First-principles data

Compound  Symmetry  Functional  Atomic volume [Å³/atom]
InGa2Al3N6  P3m1  r²SCAN  12